compound, space group, theory, calculated bandgap energy [eV]
Ga2Au3PdCa2, P3m1, HSEsol+SOC, 0.00